Simulation summary

Formula & Case & Method & Remark & In 1s binding energy shift in the initial-state approximation, relative to the In mean in the pristine film [eV] & In 1s binding energy shift without final-state effects, relative to the same atom in the absence of the defect [eV] \\
\hline
amorphous InGaZnO4 & In atom (bonded to 6 O; 3.53 Å from the defect) at an O vacancy holding one H (charge -1; as H on metal; the missing O was bonded to 1 In, 1 Ga and 1 Zn; nearest metals In at 1.8 Å, Zn at 1.9 Å, Ga at 2.1 Å, In at 2.7 Å and In at 3.5 Å) & r2SCAN & not checked against measurements; a learned potential made the glass; it may ionize in a larger cell; metals trap two of the electrons, and in HSE06 such forms are almost never as stable as charge +1; without the cell's charged background, about 0.2 eV higher per unit of positive charge; with the core hole its sign may differ & -0.27 & -0.08 \\